We ran DD-PBE0 on HSE06 geometries on the Ba–W complex (Ba(Hf)–W(Hf)) in baddeleyite-type HfO2 (charge +1, spin 1/2, about C1 symmetry, nucleus: Ba with 8 O at 2.41 to 3.27 Å, part of the defect, 4.43 Å from the atom with the most spin) (remark: a lower, rearranged state exists; the isotropic part lacks core polarization) and found that its isotropic ¹³⁷Ba hyperfine coupling a is 80.2 MHz and its anisotropic ¹³⁷Ba hyperfine parameter b (A∥ = a + 2b) is 26.6 MHz.